Formula & Symmetry & Functional & ΔE$_f$ [eV atom⁻¹] & measured \\
\hline
trigonal cesium hexafluorostannate & #164 & HSE06 & -2.86 & - \\
rhombohedral K$_4$BaBi$_2$ & #166 & r2SCAN & -0.64 & - \\
NaAsTe2 & R-3m & r2SCAN+rVV10 & -0.41 & - \\
hexagonal AcMgGeH & #187 & HSE06 & -0.72 & - \\
tetragonal lutetium tellurate & #136 & HSE06 & -2.54 & - \\
monoclinic Nb$_2$O$_3$Br$_4$ & #5 & r2SCAN+rVV10 & -1.91 & - \\
rhombohedral PbPoF$_6$ & #148 & r2SCAN+rVV10 & -2.39 & - \\
trigonal Bi$_2$MgGeTe$_5$ & #156 & r2SCAN & -0.36 & - \\
triclinic LiGeBr$_3$ & #1 & r2SCAN+rVV10 & -1.01 & - \\
trigonal NaCuIn$_2$O$_4$ & #164 & r2SCAN & -1.60 & - \\
orthorhombic TlTaO$_2$I$_2$ & #38 & r2SCAN+rVV10 & -1.68 & - \\
cubic CaRhBi & #216 & r2SCAN & -0.52 & - \\
orthorhombic Na$_3$AgTe$_2$ & #72 & rev-vdW-DF2 & -0.69 & - \\
cubic tantalum nitride & - & r2SCAN+rVV10 & -1.05 & TaN (phase not stated): formation enthalpy -58.2 kcal/mol (298 K) \\
hexagonal La$_3$WO$_6$(BO$_3$) & #173 & r2SCAN & -3.32 & - \\
K2TiMoO6 & R3m & r2SCAN & -2.54 & - \\
CuFeSe2 & I-42d & r2SCAN & -0.36 & - \\
As2Se3 & R-3m & r2SCAN+rVV10 & -0.10 & As2Se3 (rhomb): formation enthalpy -102.5 kJ/mol (298 K) \\
monoclinic Ag$_3$SeI & #9 & PBE & -0.10 & - \\
tetragonal SrIr$_2$As$_2$ & #139 & PBEsol & -0.60 & - \\
MgHgCd2 & I4/mmm & r2SCAN & -0.06 & - \\
trigonal Yb$_2$O$_2$(CN$_2$) & #164 & r2SCAN & -2.08 & - \\
monoclinic KI$_2$O$_5$F & #7 & r2SCAN+rVV10 & -0.92 & - \\
monoclinic Hg$_2$SnCl$_6$ & #12 & r2SCAN & -0.91 & - \\